chromium titanium nitride CrTiN2 (P4/mmm, tetragonal) by DFT (PBEsol) => calculated density 5.944 g/cm^3, average nearest-neighbor distance 2.066 Å, a-axis lattice constant 2.940 Å, c-axis length 4.132 Å, average distance from the Ti site to its 6 nearest neighbors 2.075 Å
Sn3SSe2 (P-3m1, trigonal) by DFT (PBE) => calculated density 5.655 g/cm^3, average nearest-neighbor distance 2.977 Å, a-axis lattice constant 4.229 Å, c-axis length 10.35 Å, average distance from the Sn site to its 6 nearest neighbors 2.990 Å
copper aluminum vanadium oxide Cu4AlVO8 (P2/m, monoclinic) by DFT (PBE) => calculated density 5.259 g/cm^3, average nearest-neighbor distance 1.907 Å, a-axis lattice constant 5.555 Å, cell parameter along the b axis 2.857 Å, c-axis length 9.263 Å, angle between the a and c axes of the conventional cell 98.80 degrees
zirconium tungsten carbide ZrW3C2 (P6_3/mmc, hexagonal) by DFT (PBEsol) => calculated density 13.87 g/cm^3, average nearest-neighbor distance 2.270 Å, a-axis lattice constant 3.033 Å, c-axis length 20.05 Å, average distance from the Zr site to its 12 nearest neighbors 3.063 Å
Ta2V2CN3 (P3m1, trigonal) by DFT (PBE) => calculated density 10.92 g/cm^3, average nearest-neighbor distance 2.119 Å, a-axis lattice constant 2.919 Å, c-axis length 10.68 Å, average distance from the V site to its 6 nearest neighbors 2.108 Å
ZrSi5N8 (R-3m) by DFT (PBEsol) => calculated density 4.420 g/cm^3, average nearest-neighbor distance 1.844 Å, a-axis lattice constant 5.641 Å, c-axis length 14.05 Å, average distance from the Zr site to its 6 nearest neighbors 2.090 Å
SiC (P-6m2) by DFT (PBEsol) => calculated density 3.717 g/cm^3, average nearest-neighbor distance 2.081 Å, a-axis lattice constant 2.844 Å, c-axis length 2.557 Å, minimum nearest-neighbour distance for Si 2.081 Å [experiment: SiC (phase not stated): density = 3.18 g/cm³ (fibre)]
MgZnSSe (R3m, rhombohedral) by DFT (PBE) => calculated density 4.449 g/cm^3, average nearest-neighbor distance 2.617 Å, a-axis lattice constant 3.759 Å, c-axis length 18.37 Å, average distance from the Zn site to its 6 nearest neighbors 2.631 Å